compound	symmetry	method	remark	K/μ	longitudinal wave speed c_L [km/s]	speed of sound (transverse waves) [km/s]	mean sound speed [km/s]	Debye temperature [K]	glass limit of κ_lat [W/mK]
Pd2Cu4Au3	C2/m	r2SCAN	metallic, and in good metals electrons carry most of the heat	4.66	3.94	1.61	1.82	223	0.67
monoclinic Ba3B6O11F2	P21	r2SCAN	-	1.99	6.00	3.29	3.67	476	1.3